DFT results

KTlBiH [P3m1, #156] by DFT-PBEsol -> lowest Γ-point phonon frequency excluding acoustic modes (imaginary reported as negative) 82.26 cm⁻¹
C10H12O8 [P-1], at 4.5 GPa by rVV10 -> lowest Γ-point phonon frequency excluding acoustic modes (imaginary reported as negative) 75.24 cm⁻¹
Pb$_{3}$Fe$_{2}$O$_{4}$Cl$_{2}$ [I4/mmm, #139] by PET-OMat-S (machine-learned potential) -> lowest Γ-point phonon frequency excluding acoustic modes (imaginary reported as negative) 27.93 cm⁻¹
Pd$_{5}$Mn [Cmmm, #65] by PET-OMat-S (machine-learned potential) -> lowest Γ-point phonon frequency excluding acoustic modes (imaginary reported as negative) 114.7 cm⁻¹
CuHg$_{2}$AlSe$_{4}$ [Cm, #8] by PET-OMAD-S (machine-learned potential) -> lowest Γ-point phonon frequency excluding acoustic modes (imaginary reported as negative) 15.68 cm⁻¹
Co$_{5}$Pd$_{4}$ [I4/mmm, #139] by PET-OMat-S (machine-learned potential) -> lowest Γ-point phonon frequency excluding acoustic modes (imaginary reported as negative) 98.04 cm⁻¹
SrZnAsH [R$\bar{3}$m, #166] by MACE-MPA-0 (machine-learned potential) -> lowest Γ-point phonon frequency excluding acoustic modes (imaginary reported as negative) 72.48 cm⁻¹
Au$_{6}$CdSb [Pmm2, #25] by DFT (r2SCAN) -> lowest Γ-point phonon frequency excluding acoustic modes (imaginary reported as negative) 31.84 cm⁻¹
KNaAl$_{2}$Ge$_{2}$ [P4mm, #99], under 6 GPa by PET-OMAD-S (machine-learned potential) -> lowest Γ-point phonon frequency excluding acoustic modes (imaginary reported as negative) 100.5 cm⁻¹
YAuSn$_{2}$S$_{4}$ [P2/m, #10] by SevenNet-l3i5 (machine-learned potential) -> lowest Γ-point phonon frequency excluding acoustic modes (imaginary reported as negative) -90.85 cm⁻¹
Ca3Nb2O8 [R-3m] by SevenNet-0 (machine-learned potential) -> lowest Γ-point phonon frequency excluding acoustic modes (imaginary reported as negative) -92.81 cm⁻¹